DFT results

Crystal & Space group & System & Method & Remark & D(E) averaged from about 0.2 eV below to about 0.2 eV above E$_F$ [states/eV per atom] \\
\hline
VCr3B3C & Amm2 & (010) surface, 5.9 Å film & LDA & doubtful & 0.819 \\